optB88-vdW gives SrCaIr2O6 (strontium calcium iridium oxide) (space group C2/m, No. 12) (remark: doubtful: it includes the strain energy of another functional's geometry) a formation energy of -2.05 eV per atom. SCAN+rVV10 gives Ca2UCdO6 (space group Fm-3m) a calculated smallest direct gap of 2.061 eV. r2SCAN+D3(BJ) predicts that ZnAl2SnN4 (zinc aluminum tin nitride) (space group Pm, No. 6) (Pm order with 46% unlike pairs) has a volume of 11.8 Å³ per atom. DFT-r2SCAN gives CH2ClI (space group Pna2_1, No. 33) (+1% biaxial strain in the (001) plane, other dimensions held) a hole mass (harmonic mean over directions) of 2.814 m_e. DFT-HSE06 gives the Co-Ni compound CoNi (space group Pm-3m, No. 221) (remark: doubtful: it includes the strain energy of another functional's geometry) a formation energy of -0.03 eV per atom. DFT-PBEsol predicts that CdI2-type platinum diselenide has a formation energy of -0.41 eV per atom. DFT-PBEsol predicts that Zr3PdNiCuAl3 (space group P-6, No. 174) (+1.5% biaxial strain in the (11-20) plane, other dimensions held) has a density of states within about 0.2 eV of the Fermi level of 0.632 states/eV per atom, an energy relative to the unstrained cell of 7.220 meV/atom and a mean in-plane stress, positive in tension of 4.467 GPa. DFT-r2SCAN predicts that In3NiAl3Ge2 (indium nickel aluminum germanide) (space group P-62m, No. 189) has a bulk modulus of 76 GPa. DFT-PBEsol gives RbKOsO2F4 (space group Cm, No. 8) a volume of 15.7 Å³ per atom. DFT-r2SCAN gives Al4BN4Sb (space group R3m, No. 160) a density of 3.936 g/cm³, a mean distance to the nearest neighbour of 1.894 Å, a lattice constant a of 2.994 Å, a lattice constant c of 48.34 Å and a mean distance from the Sb site to its first shell of neighbours of 2.376 Å. HSE12s gives the Sc-Hf-Tl-In compound Sc4Hf2TlIn (space group P4/mmm, No. 123) (+0.75% biaxial strain in the (001) plane) a volume of 23.4 Å³ per atom. PET-MAD-S 1.6 (machine-learned potential) gives the Au-Ag-Cu-In compound Au3Ag4Cu2In3 (space group P3m1, No. 156) a volume of 18.0 Å³ per atom.